Simulation summary

compound  space group  case  theory  remark  result
Nb2Zr4HfN7  No. 8  -  r2SCAN  -  lattice constant a 5.551 Å; lattice constant b 3.205 Å; lattice constant c 18.33 Å
Fe8TiY3  No. 8  point defect Ni_{Fe} (site 2 of 4), on 1 of 24 sublattice sites  r2SCAN  doubtful  lattice constant a 8.860 Å; lattice constant b 5.114 Å; lattice constant c 8.883 Å; mean distance from the doped site to its 6 nearest neighbours 2.616 Å; change in volume per atom -0.034 %
Mo2S2SeTe  Pm  -  r2SCAN+D3(BJ)  -  lattice constant a 5.675 Å; lattice constant b 3.295 Å; lattice constant c 6.905 Å; density 6.238 g/cm³; mean distance to the nearest neighbour 2.471 Å; β of the conventional cell 107.5 °
ReMoS2Te2  No. 44  -  r2SCAN  -  lattice constant a 7.026 Å; lattice constant b 7.350 Å; lattice constant c 10.31 Å; density 7.505 g/cm³; mean distance to the nearest neighbour 2.494 Å; shortest distance between two atoms 2.342 Å
CuC4N2H4Cl2  -  point defect Cd_{Cu} in a sheet, on 1 of 4 sublattice sites  HSE06  -  lattice constant a 3.833 Å; lattice constant b 7.017 Å; height between the outermost atoms 4.101 Å; mean distance from the doped site to its 2 nearest neighbours 2.324 Å; change in area per atom 1.975 %
InGa3As2Sb2  Cmm2  -  r2SCAN  -  lattice constant a 8.489 Å; lattice constant b 8.518 Å; lattice constant c 6.018 Å
Zr3C2N  No. 164  -  r2SCAN  -  lattice constant a 3.304 Å; lattice constant c 8.096 Å; density 6.761 g/cm³; mean distance to the nearest neighbour 2.316 Å; shortest distance between two atoms 2.295 Å
V3Te  No. 223  -  r2SCAN  -  lattice constant a 4.887 Å; density 7.979 g/cm³; mean distance to the nearest neighbour 2.516 Å; mean distance from Te to its 12 nearest neighbours 2.732 Å
AlAsSiS  -  point defect In_{Al} in a sheet, on 1 of 12 sublattice sites  HSE06  -  lattice constant a 3.649 Å; height between the outermost atoms 4.674 Å; mean distance from the doped site to its 4 nearest neighbours 2.544 Å; change in area per atom 0.570 %
In2B2As3Sb  No. 1  -  r2SCAN  -  lattice constant a 3.804 Å; lattice constant b 6.752 Å; lattice constant c 7.046 Å; density 5.787 g/cm³; mean distance to the nearest neighbour 2.259 Å; mean distance from In to its 4 nearest neighbours 2.655 Å
SnCd4S5  No. 139  -  r2SCAN  -  lattice constant a 3.918 Å; lattice constant c 27.46 Å; density 5.740 g/cm³; mean distance to the nearest neighbour 2.707 Å; shortest distance between two atoms 2.689 Å
Co3Ru3Mo2  No. 187  point defect Nb_{Mo} (site 2 of 2), on 1 of 6 sublattice sites  r2SCAN  -  lattice constant a 5.314 Å; lattice constant c 4.191 Å; mean distance from the doped site to its 12 nearest neighbours 2.661 Å; change in volume per atom 0.702 %
CoAsTe  P213  -  r2SCAN  -  lattice constant a 5.989 Å
Al2In5Sb7  No. 1  -  r2SCAN  -  lattice constant a 6.445 Å; lattice constant b 7.886 Å; lattice constant c 10.18 Å
Mg5Sc4  I4/mmm  -  r2SCAN  -  lattice constant a 9.424 Å; lattice constant c 4.767 Å; density 2.364 g/cm³; mean distance to the nearest neighbour 3.122 Å; shortest distance between two atoms 3.107 Å
Mo3Ti4  No. 8  -  r2SCAN  -  lattice constant a 10.04 Å; lattice constant b 3.172 Å; lattice constant c 7.190 Å; density 7.038 g/cm³; mean distance to the nearest neighbour 2.653 Å; β of the conventional cell 98.95 °